## Ba3Ga4Si2 (barium gallium silicide) (#12), (110) face, 16.2 Å thick
DFT-r2SCAN results
calculated band gap: 0.00 eV